EuMo$_{6}$Se$_{8}$ (#148) by DFT-r2SCAN -> field gradient Vzz (Eu) -11.4 ×10²¹ V/m², field gradient's asymmetry (Eu) 0.14, quadrupole coupling size (Eu) 248 MHz, highest NQR line (Eu) 74.2 MHz, field gradient Vzz (Mo) -3.29 ×10²¹ V/m², field gradient's asymmetry (Mo) 0.48
BaPtRhO6 (P312) by DFT-r2SCAN -> elastic constant (C11) 179 GPa, elastic constant (C12) 101 GPa, elastic constant (C13) 64.8 GPa, elastic constant (C33) 111 GPa, elastic constant (C44) 34.0 GPa, elastic constant (C15) 13.0 GPa
CuSeO4 (C2221) by DFT-r2SCAN -> magnetisation 0.14 T
VIrP (#62) by DFT-r2SCAN -> electron density of states mass 2.3 m_e, effective density of conduction states at 300 K 8.5e+19 per cm³, distance to the next conduction band of its spin 0.33 eV, hole mass 1.1 m_e, hole density of states mass 2.0 m_e, effective density of valence states at 300 K 7.2e+19 per cm³
C15H20O4S (P-1) by r2SCAN with spin–orbit coupling -> valence spin splitting 0.00 meV, valence spin splitting coefficient α 0.00 eV Å, conduction spin splitting 0.00 meV, conduction spin splitting coefficient α 0.00 eV Å
Mn$_{2}$Pt$_{9}$Sb (#123) by DFT-r2SCAN -> quadrupole coupling size (Sb) 67.2 MHz, highest NQR line (Sb) 20.2 MHz
ZrNi$_{2}$Al$_{5}$ (#139) by DFT-r2SCAN -> shear modulus 95.0 GPa, Young's modulus 230 GPa, Poisson ratio 0.21, density 4.93 g/cm³, hydrostatic bulk modulus 131 GPa, universal anisotropy index 0.07
Rb4OTe (Cmcm) by r2SCAN+rVV10 -> electron density of states mass 0.31 m_e, effective density of conduction states at 300 K 4.4e+18 per cm³, distance to the next conduction band 0.90 eV, hole mass 8.9 m_e, hole density of states mass 7.3 m_e, effective density of valence states at 300 K 4.9e+20 per cm³
ScHfGe (#129) by DFT-r2SCAN -> mean Bader basin volume (Sc) 12.5 Å³, mean Bader basin volume (Hf) 18.5 Å³, mean Bader basin volume (Ge) 30.4 Å³
Rb$_{3}$PdF$_{5}$ (#127) by DFT-r2SCAN -> electron density of states mass 35 m_e, effective density of conduction states at 300 K 5.2e+21 per cm³, distance to the next conduction band 0.00 eV, hole mass 43 m_e, hole density of states mass 40 m_e, effective density of valence states at 300 K 6.4e+21 per cm³
SrYSe$_{2}$ (#166) by r2SCAN+rVV10 -> shear modulus 40.6 GPa, Young's modulus 101 GPa, Poisson ratio 0.24, density 5.26 g/cm³, hydrostatic bulk modulus 65.1 GPa, universal anisotropy index 1.4
La$_{4}$AgIn (#123) by DFT-r2SCAN -> nearest neighbours (La–Ag) 3.32 Å, nearest neighbours (La–In) 3.39 Å
Rb3SrCe2O6 (C2/m) by DFT-HSE06 -> sizes of the largest moments within atomic spheres (Ce) 0.88 μB
NbSeCl (#160) by DFT-HSE06 -> calculated least direct gap 1.95 eV, calculated band gap with spin-orbit coupling 1.45 eV
La2SeS2 (Immm) by r2SCAN+rVV10 -> calculated least direct gap 2.54 eV
Cs$_{3}$RbV$_{2}$O$_{7}$ (#12) by DFT-r2SCAN -> calculated least direct gap 3.98 eV
Al$_{2}$SiTe$_{6}$ (#15) by r2SCAN+rVV10 -> field gradient Vzz (Al) -2.29 ×10²¹ V/m², field gradient's asymmetry (Al) 0.79, quadrupole coupling size (Al) 8.10 MHz, highest NQR line (Al) 2.22 MHz, field gradient Vzz (Si) -2.15 ×10²¹ V/m², field gradient's asymmetry (Si) 0.70
C$_{12}$H$_{28}$N$_{4}$O$_{2}$P$_{2}$ (#2) by r2SCAN+rVV10 -> bulk over shear modulus 1.73, longitudinal sound speed 3.81 km/s, transverse sound speed 2.18 km/s, mean sound speed 2.42 km/s, Debye temperature 353 K, minimum lattice thermal conductivity 1.1 W/(m K)
ZrSnSeS$_{3}$ (#31) by r2SCAN+rVV10 -> bulk over shear modulus 1.72, longitudinal sound speed 3.67 km/s, transverse sound speed 2.10 km/s, mean sound speed 2.34 km/s, Debye temperature 241 K, minimum lattice thermal conductivity 0.53 W/(m K)
C10H11NTe (P-1) by r2SCAN+rVV10 shifted to the HSE06 gap -> refractive index at 589 nm (at 16° from a) 1.77, refractive index at 589 nm (at 49° from b) 1.91, refractive index at 589 nm (at 33° from c) 2.11
TaNbVW (F-43m) by DFT-r2SCAN -> states at the Fermi level per eV per atom of its element (Ta 5d) 0.66, states at the Fermi level per eV per atom of its element (Nb 4d) 0.68, states at the Fermi level per eV per atom of its element (V 3d) 0.97, states at the Fermi level per eV per atom of its element (W 5d) 0.46
MnRh$_{5}$ (#123) by DFT-r2SCAN -> calculated band gap 0.00 eV
Ti$_{2}$NbNi$_{2}$Al$_{5}$ (#127) by DFT-r2SCAN -> bulk modulus 146 GPa
K$_{2}$Mn$_{3}$(HPO$_{3}$)$_{4}$ (#166) by r2SCAN+U -> calculated band gap 4.76 eV